1. K2ZrI6 [R-3]: r2SCAN+rVV10 hole effective mass mh* in the (001) plane 1.9 m_0, c-axis hole effective mass 0.50 m_0
2. vanadyl molybdate [P4/n, No. 85]: r2SCAN+U+rVV10 hole effective mass mh* in the (001) plane 11 m_0